S2W [P-6m2], W vacancy defect (Vac_W), Wyckoff position 2h (1/3, 2/3, 0.32)
functional: HSE06
remark: further charges may be stable
transition level above valence band (0/-1): 0.48 eV
transition level below conduction band (0/-1): 1.21 eV
transition level above valence band (-1/-2): 1.19 eV
transition level below conduction band (-1/-2): 0.49 eV

Ge-I, Cl at an interstitial site (Cl_i)
functional: HSE06
transition level above valence band (+1/0): 0.77 eV
transition level below conduction band (+1/0): 0.00 eV

La3ZnAlS7 [P63], interstitial H
functional: HSE06
transition level above valence band (+1/-1): 1.99 eV
transition level below conduction band (+1/-1): 1.32 eV

H2O2Sr [Pnma], Tm atom occupying a Sr lattice site (Tm_Sr)
functional: r2SCAN with HSE06 band edges
remark: further charges may be stable; 4f levels left out
transition level above valence band (+1/-1): 5.69 eV
transition level below conduction band (+1/-1): 0.23 eV

perovskite CaCsF3, S atom occupying a F lattice site (S_F)
functional: r2SCAN with HSE06 band edges
remark: further charges may be stable
transition level above valence band (0/-1): 4.99 eV
transition level below conduction band (0/-1): 4.25 eV

AsAuGe [C2], As vacancy defect (Vac_As)
functional: HSE06
remark: further charges may be stable
transition level above valence band (+1/0): 0.45 eV
transition level below conduction band (+1/0): 0.00 eV

N2SrTi [P4/nmm], N vacancy defect (Vac_N), Wyck. 2a, frac. coords. 0.75 0.25 0
functional: r2SCAN with HSE06 band edges
transition level above valence band (+3/+2): 0.55 eV
transition level below conduction band (+3/+2): 1.41 eV
transition level above valence band (+2/+1): 1.00 eV
transition level below conduction band (+2/+1): 0.96 eV
transition level above valence band (+1/0): 1.95 eV
transition level below conduction band (+1/0): 0.01 eV

GeO8Zr3 [I-42m], H at an interstitial site (H_i)
functional: DD-RSH-CAM
transition level above valence band (+1/-1): 5.02 eV
transition level below conduction band (+1/-1): 1.72 eV